DFT results

We ran r²SCAN-D4//ωB97X-D3(BJ) on gaseous GeHEt3 (name: triethylgermane) (remark: not checked against measurements) and found that its vertical ionization energy is 9.08 eV and its ionization energy (adiabatic) is 8.35 eV.

We ran HSE06-D3(BJ)//r²SCAN+rVV10 on the reaction tBuCOOH → O2CtBu* + H* (by O-H scission; tBuCOOH = pivalic acid) on amorphous Al2O3 with 7.2 OH per nm² (1.11 nm² cell) (remark: r2SCAN+rVV10 missed its lab check on barriers; one patch of a glass that a learned potential made; the slab has a lower form) and found that its transition-state energy referenced to the reactants at infinite separation is -1.16 eV.

When SiH4 adsorbed on bare AlN(10-10) (coverage 1.08 per nm², intact) is calculated with ωB97M-V//r²SCAN+rVV10 (remark: not checked against measurements; at best metastable, as a reacted form is lower in r2SCAN+rVV10), the ΔE_ads (negative means binding) is -0.60 eV.

When CF4(ads) on Ir(111) is calculated with detailed balance with unit sticking on r²SCAN+rVV10//rev-vdW-DF2 (remark: the same calculation in rev-vdW-DF2 missed its lab check on binding energies), the log10(k_des/s⁻¹) at 200 °C is 12.4, the log10(k_des/s⁻¹) at 300 °C is 12.7 and the log10(k_des/s⁻¹) at 400 °C is 12.8.

When the reaction SiBr3CH3* → SiBr3* + CH3* on W(110) is calculated with harmonic transition-state theory on rev-vdW-DF2 (remark: this method missed its lab check on barriers; the path may rise further; only an estimate, as no saddle converged; further bonds break past the saddle), the log₁₀ of the forward rate constant k_f (s⁻¹) at 200 °C is 11.3, the log₁₀ of the forward rate constant k_f (s⁻¹) at 300 °C is 11.5, the log₁₀ of the forward rate constant k_f (s⁻¹) at 400 °C is 11.6, the base-10 logarithm of the per-site reverse rate constant in s⁻¹ at 300 °C and unit coverages is -3.5 and the log10 of the reaction probability per gas-surface collision at 300 °C is 0.0.

We ran rev-vdW-DF2 on one Pt atom on free-standing pristine monolayer 1H-TaS2 (at the transition state for passing through) and found that its sheet deformation energy is 5.00 eV.

When a Ga atom (neighbours O at 1.81, 1.84, 1.89 and 1.91 Å; nearest metal Ga at 3.01 Å; 6.8 Å from the defect) at an O vacancy holding one H (charge 0; as H on metal; the missing O was bonded to 1 In and 2 Ga; nearest metals Ga at 1.6 Å, In at 2.1 Å, Ga at 2.4 Å, In at 3.5 Å and Zn at 3.5 Å) in amorphous InGaZnO4 of low density (5.53 g/cm³) is calculated with LAK on r²SCAN geometries (remark: a learned potential made the glass; this form is never the stable one in HSE06), the spin-up minus spin-down s-electron count in the atomic PAW sphere is 0.002 electrons, the p spin population ρ_p inside the atom's PAW sphere is 0.003 electrons and the on-site d spin population (PAW sphere) is 0.002 electrons.

When a native O interstitial in low quartz (silica) (charge -2, atom: Si with 5 O at 1.67 to 1.76 Å and 1 Si at 2.58 Å, 1.7 Å from the defect) is calculated with r²SCAN ΔSCF (remark: such values missed their lab check; the frozen core may make Si's shifts 10 to 20% too large), the ΔE_B(Si 2p) relative to the perfect crystal is -3.06 eV, the initial-state component of the silicon 2p XPS chemical shift, referenced to the defect-free host is -2.76 eV and the final-state contribution to the Si 2p core-level shift relative to the perfect crystal is -0.30 eV.